Calculated properties

tetragonal NiCoSi2Ge2 in No. 123, 2 + 2 superlattice; DFT (r2SCAN) (remark: doubtful: it includes the strain energy of another functional's geometry); ΔH_f -0.24 eV per atom